Calculations on a hexagonal Ta$_3$AlC$_2$ (0001)/bcc Cr (111) stack with r2SCAN+rVV10 yield a work per unit area to separate the interface into two free surfaces of 4.25 J m⁻², a smallest cross-interface atomic separation of 2.45 Å and a contact potential difference Φ(Ta$_3$AlC$_2$) − Φ(Cr) of 0.47 eV.